r²SCAN + SOC predicts that WO3 in Im-3 (remark: The undoped crystal's own electrons and holes change the coefficient by 10 μV/K or more up to 10¹⁹ per cm³ at 900 K, and the second set's often at heavier doping and lower temperature too. Those values, of which some even have their sign reversed, hang on the gap, and on giving electrons and holes the same relaxation time. r2SCAN usually makes a gap too narrow. HSE06 gives these bands a gap of 1.89 eV) has a undoped Seebeck coefficient (600 K) of -805 μV/K and a undoped Seebeck coefficient (900 K) of -565 μV/K.

HSE06 + SOC gives MoTe₂ in P6̄m2 a undoped Seebeck coefficient (a, 600 K) of -98 μV/K and a undoped Seebeck coefficient (a, 900 K) of -54 μV/K.

HSE06 + SOC predicts that GaZn₂AgO₄ in I4̄2m has a undoped Seebeck coefficient (a, 900 K) of -747 μV/K and a undoped Seebeck coefficient (c, 900 K) of -842 μV/K.

HSE06 + SOC predicts that InSiP₃ in Pnma has a undoped Seebeck coefficient (a, 300 K) of -534 μV/K, a undoped Seebeck coefficient (a, 600 K) of -256 μV/K, a undoped Seebeck coefficient (a, 900 K) of -155 μV/K, a undoped Seebeck coefficient (b, 300 K) of -472 μV/K, a undoped Seebeck coefficient (b, 600 K) of -306 μV/K and a undoped Seebeck coefficient (b, 900 K) of -248 μV/K.